First-principles data

* GaN (gallium(III) nitride), complex formed by a Ga vacancy and an In atom occupying a Ga lattice site, charge 0, spin 3/2, about Cs symmetry, nucleus: Ga with 4 N at 1.92 to 1.95 Å, 5.2 Å from the atom with the most spin, mean of 2 alike: DD-PBE0 on HSE06 geometries nuclear quadrupole coupling constant (NQCC) of gallium-69 10.4 MHz, Voronoi spin population of the atom -0.005 electrons
* monoclinic gallium(III) oxide, complex formed by a Mg atom occupying a Ga lattice site and a C atom occupying an O lattice site, charge 0, spin 1/2, on the O site with 3 Ga at a mean 1.91 Å and the Ga site with 6 O at a mean 2.00 Å, about C1 symmetry, nucleus: Ga with 5 O at 1.97 to 2.08 Å and 1 C at 2.02 Å, 2.02 Å from the atom with the most spin: DD-PBE0 on HSE06 geometries nuclear quadrupole coupling constant (NQCC) of gallium-69 -31.7 MHz, Voronoi spin population of the atom 0.009 electrons